Calculated properties

Calculations on an H atom (neighbours Zn at 1.62 Å (which has 3 O), Zn at 1.82 Å (4 O); nearest O at 2.60 and 2.67 Å) at an O vacancy holding one H (charge -1; as H on metal; the missing O was bonded to 4 Zn; nearest metals Zn at 1.8 Å, Zn at 1.8 Å, Zn at 2.0 Å, Zn at 2.2 Å and Ga at 3.1 Å) in amorphous ternary oxide containing gallium and zinc in a mole ratio of 1 to 2 with r2SCAN meta-GGA (remark: such values missed their lab check, which had only other elements; a learned potential made the glass; it may ionize in a larger cell; metals trap two of the electrons, and in HSE06 such forms are almost never as stable as charge +1) yield a ²H NMR quadrupolar coupling parameter C_Q of 0.067 MHz and an EFG tensor asymmetry of 0.12.

Calculations on an In atom (bonded to 4 O; to 5 O without the defect; 2.36 Å from the defect) at an O vacancy (charge 0; the missing O was bonded to 2 In, 1 Ga and 1 Zn; nearest metals Zn at 1.6 Å, Ga at 1.7 Å, In at 2.4 Å, In at 2.6 Å and In at 3.5 Å) in amorphous In-Ga-Zn-O (In:Ga:Zn = 2:3:1) with HSE06 on r2SCAN geometries (remark: such values missed their lab check, which had only other elements; a learned potential made the glass) yield an indium-115 quadrupolar coupling C_Q of -318 MHz.